1L CuGaP₂S₆ (CuInP₂S₆ prototype), with no polar displacement, on the polar form's lattice; LDA (remark: not checked against measurements); total energy referenced to the polar configuration: 165.51 meV per 10-atom cell
1L CuLaP₂S₆ (CuInP₂S₆ prototype), with no polar displacement, on the polar form's lattice; r2SCAN+rVV10 (remark: not checked against measurements); total energy referenced to the polar configuration: 264.46 meV per 10-atom cell